Calculated properties

crystal  case  functional  remark  ΔE of ligand uptake [eV]
(-111) surface of β-ZrF₄  reaction Zr(CH3)3* + F* + Al(CH3)3(g) → Zr(CH3)4* + AlF(CH3)2(g) at a top Zr atom (originally bonded to 6 F), 1.80 nm² cell  HSE06-D3(BJ)//r2SCAN+rVV10  not checked against measurements  1.51
fluorinated monoclinic HfO₂(-111) surface at a F coverage of 18.3 nm⁻²  reaction Hf(CH3COO)2* + F* + CH3COOH(g) → Hf(CH3COO)3* + HF(g) at a top Hf atom (originally bonded to already come out onto the surface, 6.3 Å from its site, and has 6 F), in a rebuilt form of the surface, 1.31 nm² cell  ωB97M-V//r2SCAN+rVV10  not checked against measurements; crowded by its periodic images; includes a rearrangement of the surface; the surface has many rebuilt forms, and lower ones may exist; the surface is metastable, as it has a lower form  -0.73
ScF₃(100) (6-fold coordinated site)  reaction Sc* + F* + CH4(g) → Sc(CH3)* + HF(g) at a top Sc atom (originally bonded to 6 F), 1.62 nm² cell  ωB97M-V//r2SCAN+rVV10  not checked against measurements  2.61
(01-12) surface of InF₃  reaction In* + F* + HCl(g) → InCl* + HF(g) at a top In atom (originally bonded to 6 F), 1.17 nm² cell  HSE06-D3(BJ)//r2SCAN+rVV10  not checked against measurements  -0.44
surface-fluorinated α-Al₂O₃(0001), 10.2 F nm⁻²  reaction Al(CH3)2* + F* + Al(CH3)3(g) → Al(CH3)3* + AlF(CH3)2(g) at a top Al atom (originally bonded to 3 F and 3 O), in a rebuilt form of the surface, 1.37 nm² cell  HSE06-D3(BJ)//r2SCAN+rVV10  not checked against measurements; a state may be metastable; the starting site has a lower form; the surface has many rebuilt forms, and lower ones may exist  -0.03
adsorbate-free Cu₂O(111)  reaction Cu* + Hhfac(g) → Cu(hfac)* + H* (on O) at a top Cu atom (originally bonded to 1 O), 1.24 nm² cell  HSE06-D3(BJ)//r2SCAN+rVV10  not checked against measurements  -1.58
fluorinated monoclinic ZrO2(-111), with 18.0 F per nm²  reaction ZrBr* + F* + HBr(g) → ZrBr2* + HF(g) at a top Zr atom (originally bonded to already come out onto the surface, 6.4 Å from its site, and has 6 F), in a rebuilt form of the surface, 1.33 nm² cell  ωB97M-V//r2SCAN+rVV10  not checked against measurements; a state may be metastable; the surface has many rebuilt forms, and lower ones may exist; the surface is metastable, as it has a lower form  0.26
HfF4(100)  reaction HfH3* + F* + SiH4(g) → HfH4* + SiH3F(g) at a top Hf atom (originally bonded to 6 F), 1.52 nm² cell  HSE06-D3(BJ)//r2SCAN+rVV10  not checked against measurements  0.90
fluorinated wurtzite ZnO(10-10), with 11.9 F per nm²  reaction Zn* + F* + Ga(NMe2)3(g) → Zn(NMe2)* + GaF(NMe2)2(g) at a top Zn atom (originally bonded to 4 F and 1 O), 1.34 nm² cell  rev-vdW-DF2//r2SCAN+rVV10  not checked against measurements; the surface is metastable, as it has a lower form  -0.71
α-AlF₃(11-20)  reaction AlCl* + F* + HCl(g) → AlCl2* + HF(g) at a top Al atom (originally bonded to 5 F), 1.39 nm² cell  r2SCAN+rVV10  not checked against measurements; a state may be metastable  0.78
F-covered bixbyite In₂O₃(111) with 3.4 F atoms per nm²  reaction In* + PMe3(g) → In(PMe3)* at a top In atom (originally bonded to 3 O and 3 F), 1.78 nm² cell  ωB97M-V//r2SCAN+rVV10  not checked against measurements; a state may be metastable  -1.33
GaN(0001), with three F for every four top Ga atoms  reaction Ga* + F* + SiCl4(g) → GaCl* + SiFCl3(g) at a top Ga atom (originally bonded to 3 N and 3 F), 1.40 nm² cell  ωB97M-V//r2SCAN+rVV10  not checked against measurements; the polar slab has an unscreened field  -0.99
amorphous HfF4  reaction HfI2* + F* + SiI4(g) → HfI3* + SiFI3(g) at a top Hf atom (originally bonded to 6 F), 1.39 nm² cell  ωB97M-V//r2SCAN+rVV10  not checked against measurements; a state may be metastable; one site of one small amorphous model  0.02
(10-14) surface of FeCl₂  reaction Fe* + Cl* + Hacac(g) → Fe(acac)* + HCl(g) at a top Fe atom (originally bonded to 5 Cl), 1.50 nm² cell  rev-vdW-DF2//r2SCAN+rVV10  not checked against measurements; its electronic state is in doubt  0.23
β-Ga₂O₃ (010), clean surface  reaction GaCl3(NH3)* + NH3(g) → GaCl3(NH3)2* at a top Ga atom (originally bonded to 3 O), 1.37 nm² cell  RPBE//r2SCAN+rVV10  not checked against measurements; a state may be metastable; the surface is metastable, as it has a lower form  -0.37
GaF3(01-12) with one added GaF3 unit  reaction Ga* + F* + SiCl4(g) → GaCl* + SiFCl3(g) at the added Ga atom (originally bonded to 6 F), 2.01 nm² cell  rev-vdW-DF2//r2SCAN+rVV10  not checked against measurements  -0.82
(10-14) surface of NiCl₂  reaction Ni(CO)* + CO(g) → Ni(CO)2* at a top Ni atom (originally bonded to 5 Cl), 1.44 nm² cell  HSE06-D3(BJ)//r2SCAN+rVV10  not checked against measurements  0.32
LiF(100)  reaction Li* + F* + SiH4(g) → LiH* + SiH3F(g) at a top Li atom (originally bonded to 5 F), 1.18 nm² cell  rev-vdW-DF2//r2SCAN+rVV10  not checked against measurements  1.46
(10-14) surface of MgCl₂  reaction Mg(CF3COO)* + Cl* + CF3COOH(g) → Mg(CF3COO)2* + HCl(g) at a top Mg atom (originally bonded to 5 Cl), 1.56 nm² cell  HSE06-D3(BJ)//r2SCAN+rVV10  not checked against measurements  -0.07
(0001) surface of LaF₃  reaction La* + F* + CH4(g) → La(CH3)* + HF(g) at a top La atom (originally bonded to 9 F), 1.33 nm² cell  RPBE//r2SCAN+rVV10  not checked against measurements  3.09
(111) surface of SrF₂  reaction Sr(acac)* + F* + Sn(acac)2(g) → Sr(acac)2* + SnF(acac)(g) at a top Sr atom (originally bonded to 7 F), 1.29 nm² cell  HSE06-D3(BJ)//r2SCAN+rVV10  not checked against measurements; crowded by its periodic images  -0.04
Ir(111) with a single adatom  reaction Ir(acac)2* + Hacac(g) → Ir(acac)3* + 0.5 H2(g) at the added Ir atom (originally bonded to 3 Ir), 1.59 nm² cell  RPBE//r2SCAN+rVV10  not checked against measurements; a state may be metastable  1.26
crystalline SiO₂ in the α-cristobalite form, (101) face, with 4.9 F atoms/nm²  reaction Si* + F* + HNMe2(g) → Si(NMe2)* + HF(g) at a top Si atom (originally bonded to 3 O and 1 F), 1.63 nm² cell  RPBE//r2SCAN+rVV10  not checked against measurements  1.00
(10-10) surface of LaCl₃  reaction La(py)* + pyridine(g) → La(py)2* (py = pyridine) at a top La atom (originally bonded to 8 Cl), 1.96 nm² cell  HSE06-D3(BJ)//r2SCAN+rVV10  not checked against measurements; a state may be metastable  -0.53
(010) surface of YF₃  reaction YH2* + F* + H2(g) → YH3* + HF(g) at a top Y atom (originally bonded to 8 F), 1.66 nm² cell  RPBE//r2SCAN+rVV10  not checked against measurements  2.16
CuCl2(001)  reaction Cu* + Cl* + HI(g) → CuI* + HCl(g) at a top Cu atom (originally bonded to 4 Cl), 1.67 nm² cell  rev-vdW-DF2//r2SCAN+rVV10  not checked against measurements; a lower magnetic state may exist; its electronic state is in doubt  -0.31
(10-14) surface of CoCl₂  reaction Co(OCH3)* + Cl* + CH3OH(g) → Co(OCH3)2* + HCl(g) at a top Co atom (originally bonded to 5 Cl), 1.49 nm² cell  RPBE//r2SCAN+rVV10  not checked against measurements  0.47
pristine rutile TiO₂(110)  reaction Ti(HCOO)2* + HCOOH(g) → Ti(HCOO)3* + H* (on O) at a top Ti atom (originally bonded to 5 O), 1.15 nm² cell  r2SCAN+rVV10  not checked against measurements; a state may be metastable; sensitive to the slab's thickness  -0.69
α-PdCl2(110)  reaction Pd* + TMEDA(g) → Pd(TMEDA)* (TMEDA = tetramethylethylenediamine) at a top Pd atom (originally bonded to 4 Cl), 1.55 nm² cell  HSE06-D3(BJ)//r2SCAN+rVV10  not checked against measurements  -1.29
amorphous AlOF (a-AlOF)  reaction Al(hfac)* + F* + Hhfac(g) → Al(hfac)2* + HF(g) at a top Al atom (originally bonded to 4 F and 2 O), in a rebuilt form of the surface, 1.39 nm² cell  RPBE//r2SCAN+rVV10  not checked against measurements; a state may be metastable; one site of one small amorphous model  1.70
pristine (0001) facet of h-La₂O₃  reaction La* + Hhfac(g) → La(hfac)* + H* (on O) at a top La atom (originally bonded to 6 O), 1.20 nm² cell  rev-vdW-DF2//r2SCAN+rVV10  not checked against measurements  -1.91
Cu(111) with an adatom  reaction Cu(hfac)* + Hhfac(g) → Cu(hfac)2* + 0.5 H2(g) at the added Cu atom (originally bonded to 3 Cu), 1.37 nm² cell  RPBE//r2SCAN+rVV10  not checked against measurements; a state may be metastable; crowded by its periodic images  1.26